Simulation summary

One triplet O2 molecule in MgSiO3 (amorphous) (at one cell's bottleneck, in a ring of 2 Mg, 4 Si and 6 O atoms, centred 2 Å from the nearest atom of the undisturbed glass, closest contact O to O 2.31 Å) was studied in PBE0-D3(BJ) on r²SCAN+rVV10 geometries (remark: not checked against measurements; a learned potential made the glass; bonds of the glass change; the search can miss sites where the gas takes an electron or reacts; a lower path may be missing), where its permeation energy barrier ΔE_perm (top of the easiest pathway through the glass, with the free gas as zero) equals 2.56 eV and its activation energy for diffusion, from the most stable site to the top of the easiest path through the glass equals 2.25 eV.
One Ar atom in SnO2 (amorphous) was studied in r²SCAN on r²SCAN+rVV10 geometries (remark: not checked against measurements; a learned potential made the glass; in some cells a lower path may be missing, or what the saddle joins is unconfirmed, or the top is approximate, as no saddle converged), where its median permeation barrier over 5 cells (highest point on the lowest-barrier path through the glass, relative to the free gas) equals 5.33 eV and its overall diffusion barrier along the optimal minimum-energy path (MEP) through the glass, referenced to the lowest-energy site (5-cell median) equals 3.21 eV.
One Ar atom in amorphous SiO_x (x = 1.5) in a supercell of composition Si44O66 (at one cell's bottleneck, in a ring of 7 Si and 5 O atoms, centred 1.96 Å from the nearest atom of the undisturbed glass, closest contact Ar to O 2.54 Å) was studied in PBE0-D3(BJ) on r²SCAN+rVV10 geometries (remark: not checked against measurements; the glass is a bond-switching model), where its permeation energy barrier ΔE_perm (top of the easiest pathway through the glass, with the free gas as zero) equals 1.72 eV and its activation energy for diffusion, from the most stable site to the top of the easiest path through the glass equals 1.93 eV.
One Ne atom in Zr2Al2O7 (amorphous) (at one cell's bottleneck, in a ring of 4 Al, 2 Zr and 6 O atoms, centred 1.69 Å from the nearest atom of the undisturbed glass, closest contact Ne to O 2.23 Å) was studied in r²SCAN on r²SCAN+rVV10 geometries (remark: not checked against measurements; a learned potential made the glass; bonds of the glass change), where its permeation energy barrier ΔE_perm (top of the easiest pathway through the glass, with the free gas as zero) equals 2.64 eV and its activation energy for diffusion, from the most stable site to the top of the easiest path through the glass equals 1.65 eV.
Within r²SCAN on r²SCAN+rVV10 geometries, one H2O molecule in MgAl2O4 (amorphous) (at one supercell's bottleneck, with a closest H–O contact of 1.47 Å and its centre 1.09 Å from the nearest atom of the empty host) (remark: not checked against measurements; a learned potential made the glass; bonds of the glass change; for the intact gas, which may also react with the glass; the gas reacts beyond the saddle) is found to have a permeation energy barrier ΔE_perm (top of the easiest pathway through the glass, with the free gas as zero) of 2.62 eV and an activation energy for diffusion, from the most stable site to the top of the easiest path through the glass of 2.67 eV.
Within rev-vdW-DF2 on r²SCAN+rVV10 geometries, one NH3 molecule in amorphous GeSe2 (at one cell's bottleneck, centred 2.15 Å from the nearest atom of the undisturbed glass, closest contact H to Se 2.62 Å) (remark: not checked against measurements; a learned potential made the glass; one of the path's saddles is unconfirmed, so the barrier may be too low; a lower path may be missing) is found to have a permeation energy barrier ΔE_perm (top of the easiest pathway through the glass, with the free gas as zero) of 0.22 eV and an activation energy for diffusion, from the most stable site to the top of the easiest path through the glass of 1.11 eV.
One He atom in TiSi2O6 (amorphous) (at one cell's bottleneck, in a ring of 2 Ti, 4 Si and 6 O atoms, centred 2 Å from the nearest atom of the undisturbed glass, closest contact He to O 2.32 Å) was studied in PBE0-D3(BJ) on r²SCAN+rVV10 geometries (remark: not checked against measurements; a learned potential made the glass), where its permeation energy barrier ΔE_perm (top of the easiest pathway through the glass, with the free gas as zero) equals 0.25 eV.